Q: What does r²SCAN give for MgZr3C (Pm-3m)?
A: The density of states N(E) averaged over approximately EF ± 0.2 eV is 0.473 states/eV per atom, the arithmetic mean of the Voigt and Reuss shear moduli is 89.96 GPa, the E_Hill is 217.7 GPa, the elastic modulus C11 is 265.3 GPa, the elastic modulus C12 is 54.87 GPa and the elastic modulus C44 is 81.01 GPa.

Q: What does PBEsol give for UCu2Ge2 (I4/mmm)?
A: The density of states N(E) averaged over approximately EF ± 0.2 eV is 1.428 states/eV per atom, the spin polarization near EF is 79.36 % and the max. atomic spin moment ms is 2.116 Bohr magnetons.
As measured, it has an ordered moment of 1.6 μB (ThCr2Si2 type, for U).

Task: estimate the MS2 result for intermetallic CaZn (Cmcm) ([100], [010] shear strain component = +3.6%).
Answer: density of states N(E) averaged over approximately EF ± 0.2 eV 0.754 states/eV per atom

Task: estimate the HSE06 result for intermetallic Sr₂Au₄AgSn₃ (P4̄m2) (ε_biax = +2% in the (001) plane).
Answer: density of states N(E) averaged over approximately EF ± 0.2 eV 0.296 states/eV per atom, strain energy Es 3.691 meV atom⁻¹ and average in-plane stress (σxx + σyy)/2 (tensile > 0) 1.219 GPa

Q: What does PBEsol+SOC give for intermetallic Cd₆Co (R3̄)?
A: The density of states N(E) averaged over approximately EF ± 0.2 eV is 0.574 states/eV per atom, the max. atomic spin moment ms is 0.816 Bohr magnetons and the largest single-atom μ_orb (magnitude) is 0.121 Bohr magnetons.

Task: estimate the r²SCAN result for PSc₂Se (Pmmn).
Answer: density of states N(E) averaged over approximately EF ± 0.2 eV 0.331 states/eV per atom, arithmetic mean of the Voigt and Reuss shear moduli 63.77 GPa, E_Hill 155.6 GPa, Poisson's ratio νH in the Hill approximation 0.220, longitudinal wave speed cL in a polycrystal 6.483 km s⁻¹ and transverse sound velocity vt of the polycrystalline aggregate 3.883 km s⁻¹

Task: estimate the HISS result for the niobium boride NbB₄ (Immm).
Answer: density of states N(E) averaged over approximately EF ± 0.2 eV 0.238 states/eV per atom, arithmetic mean of the Voigt and Reuss shear moduli 222.2 GPa, E_Hill 522.3 GPa, Poisson's ratio νH in the Hill approximation 0.175, longitudinal wave speed cL in a polycrystal 10.56 km s⁻¹ and transverse sound velocity vt of the polycrystalline aggregate 6.625 km s⁻¹

Task: estimate the HISS result for the yttrium carbide Y₂C (R3̄m).
Answer: density of states N(E) averaged over approximately EF ± 0.2 eV 0.371 states/eV per atom, average Fermi velocity 1.960 10⁵ m/s, arithmetic mean of the Voigt and Reuss shear moduli 43.54 GPa, E_Hill 109.0 GPa, elastic modulus C11 180.7 GPa and elastic modulus C12 44.41 GPa

Q: What does r²SCAN give for La4PdAg3 (Pmm2) (-0.75% biaxial strain in the (001) plane)?
A: The density of states N(E) averaged over approximately EF ± 0.2 eV is 0.883 states/eV per atom, the strain energy Es is 0.400 meV atom⁻¹ and the average in-plane stress (σxx + σyy)/2 (tensile > 0) is -0.273 GPa.

Task: estimate the vdW-DF-cx result for the lanthanum cadmium silicide La₂CdSi₂ (C2/m).
Answer: density of states N(E) averaged over approximately EF ± 0.2 eV 0.444 states/eV per atom

Task: estimate the LDA result for CuAuNiSn2 (P3m1) (on the lattice of CuAuAgSn2).
Answer: density of states N(E) averaged over approximately EF ± 0.2 eV 0.384 states/eV per atom

Q: What does r²SCAN give for intermetallic MoCu (Pmma)?
A: The density of states N(E) averaged over approximately EF ± 0.2 eV is 0.684 states/eV per atom and the average Fermi velocity is 3.951 10⁵ m/s.

Task: estimate the HSE06 result for intermetallic CuAuInSn₂ (P3m1).
Answer: density of states N(E) averaged over approximately EF ± 0.2 eV 0.382 states/eV per atom

Task: estimate the PBEsol result for Hg3Cu7 (C2/m) (+3% uniaxial strain along [001]).
Answer: density of states N(E) averaged over approximately EF ± 0.2 eV 0.276 states/eV per atom and uniaxial tensile stress (negative in compression) 1.700 GPa

Q: What does PBEsol give for the strontium indium oxide Sr₆In₂O (Fm3̄m) (-1% strain applied along the [111] axis)?
A: The density of states N(E) averaged over approximately EF ± 0.2 eV is 1.209 states/eV per atom, the strain energy Es is 0.506 meV atom⁻¹ and the uniaxial tensile stress (negative in compression) is -0.519 GPa.

Q: What does MS1 give for intermetallic TiNbCo₅Al (Pmm2) (remark: doubtful: the cells may be in different spin or electronic states, so their differences needn't come from the stated change)?
A: The density of states N(E) averaged over approximately EF ± 0.2 eV is 0.671 states/eV per atom.

Task: estimate the HSE06 result for La₂LiMgRu₂Si₄ (C222).
Answer: density of states N(E) averaged over approximately EF ± 0.2 eV 0.534 states/eV per atom

Task: estimate the LDA result for intermetallic NbMo₂Pt₂Al₄ (C222) (under 4 GPa).
Answer: density of states N(E) averaged over approximately EF ± 0.2 eV 0.781 states/eV per atom

Task: estimate the HSE06 result for intermetallic La₃Pd₂ (I4/mmm) (remark: doubtful: it relaxed to a cell whose proportions differ from the given one's by over 8%).
Answer: density of states N(E) averaged over approximately EF ± 0.2 eV 1.018 states/eV per atom

Q: What does WC give for ordered AlP₀.₂As₀.₈ (R3̄m)?
A: The density of states N(E) averaged over approximately EF ± 0.2 eV is 0.348 states/eV per atom.

Task: estimate the r²SCAN result for intermetallic Sc₂Pd₄ZnIn (R3̄m) (ε_biax = -0.75% in the (112̄0) plane).
Answer: density of states N(E) averaged over approximately EF ± 0.2 eV 0.506 states/eV per atom, strain energy Es 1.259 meV atom⁻¹ and average in-plane stress (σxx + σyy)/2 (tensile > 0) -1.591 GPa

Q: What does PBEsol give for Cr5Au3 (P4/mmm) (remark: doubtful)?
A: The density of states N(E) averaged over approximately EF ± 0.2 eV is 0.696 states/eV per atom, the spin polarization near EF is 14.50 %, the arithmetic mean of the Voigt and Reuss shear moduli is 56.85 GPa, the E_Hill is 151.2 GPa, the elastic modulus C11 is 191.8 GPa and the elastic modulus C12 is 125.6 GPa.

Q: What does LDA give for intermetallic Ag₂Al (I4/mmm)?
A: The density of states N(E) averaged over approximately EF ± 0.2 eV is 0.213 states/eV per atom and the average Fermi velocity is 12.13 10⁵ m/s.

Task: estimate the HSE06 result for intermetallic PdAu₂InBi (P3m1).
Answer: density of states N(E) averaged over approximately EF ± 0.2 eV 0.379 states/eV per atom

Task: estimate the PBEsol+SOC result for IrLaO₆Sb (P312) (ε_biax = -3% in the (0001) plane).
Answer: density of states N(E) averaged over approximately EF ± 0.2 eV 0.428 states/eV per atom, max. atomic spin moment ms 0.225 Bohr magnetons and largest single-atom μ_orb (magnitude) 0.289 Bohr magnetons

Task: estimate the r²SCAN result for NbPtSSe3 (P3m1).
Answer: density of states N(E) averaged over approximately EF ± 0.2 eV 0.420 states/eV per atom

Task: estimate the r2SCAN+SOC result for Fr2CuBr5 (P4/mmm).
Answer: density of states N(E) averaged over approximately EF ± 0.2 eV 0.586 states/eV per atom

Task: estimate the r2SCAN+SOC result for nickeline (AsNi) (P6₃/mmc) (ε_biax = +1.5% in the (0001) plane).
Answer: density of states N(E) averaged over approximately EF ± 0.2 eV 0.542 states/eV per atom and average Fermi velocity 5.617 10⁵ m/s

Q: What does PBEsol give for Sn5C3Ge2 (P3m1) (+1.12% shear strain between [1-100] and [11-20]) (remark: doubtful)?
A: The density of states N(E) averaged over approximately EF ± 0.2 eV is 0.172 states/eV per atom and the strain energy Es is 0.395 meV atom⁻¹.

Task: estimate the rSCAN result for Sr2HfIrO6 (C2/m) (at 10 GPa).
Answer: density of states N(E) averaged over approximately EF ± 0.2 eV 0.332 states/eV per atom, spin polarization near EF -91.03 % and max. atomic spin moment ms 0.619 Bohr magnetons

Q: What does PBEsol give for intermetallic CoTi₃Cu₄ (P4mm) ([110], [001] shear strain component = +3.6%)?
A: The density of states N(E) averaged over approximately EF ± 0.2 eV is 1.031 states/eV per atom, the strain energy Es is 3.735 meV atom⁻¹ and the τ is 2.606 GPa.

Task: estimate the PBEsol result for intermetallic Fe₃Ni₇ (C2/m) (remark: doubtful: the average over energy may be far from the value at the Fermi level itself, and can even change the other way).
Answer: density of states N(E) averaged over approximately EF ± 0.2 eV 0.846 states/eV per atom